| compound | system | functional | remark | QCC C_Q for In-115 [MHz] |
|---|---|---|---|---|
| amorphous InGaZnO4 of low density (5.24 g/cm³) | In atom (bonded to 5 O; 3.61 Å from the defect) at interstitial H (charge +1; as a hydroxyl; nearest metals Ga at 2.5 Å, Zn at 2.5 Å, Zn at 2.9 Å, In at 3.1 Å and In at 3.4 Å) | LAK on r²SCAN geometries | such values missed their lab check, which had only other elements; a learned potential made the glass | -217 |